First-principles data

Ag2Sn [I4/mmm] by hybrid DFT (HSE06) (remark: doubtful: it includes the strain energy of another functional's geometry) -> formation energy from the elements 0.03 eV/atom
K$_2$CuNbSe$_4$ [Fddd] by DFT (PBEsol) -> formation energy from the elements -0.91 eV/atom
Lu2SnTe [I-42d] by OFR2 -> formation energy from the elements -0.46 eV/atom
HfTiTaPd [P4mm] by DFT (PBEsol) -> formation energy from the elements -0.33 eV/atom
ordered GaTe$_{0.375}$Se$_{0.625}$ [Cm], free-standing 2D crystal, 1 layer by r²SCAN-L (remark: doubtful: it includes the strain energy of another functional's geometry) -> formation energy from the elements -0.54 eV/atom
MnFeCo$_{20}$Ni$_2$ [Amm2] by DFT (r2SCAN) (remark: doubtful: it includes the strain energy of another functional's geometry) -> formation energy from the elements 0.03 eV/atom
michenerite (PdBiTe) by r²SCAN+SOC (remark: doubtful: it includes the strain energy of another functional's geometry) -> formation energy from the elements -0.31 eV/atom
MgCoAs [Pnma] by hybrid DFT (HSE06) (remark: doubtful: it includes the strain energy of another functional's geometry) -> formation energy from the elements -0.24 eV/atom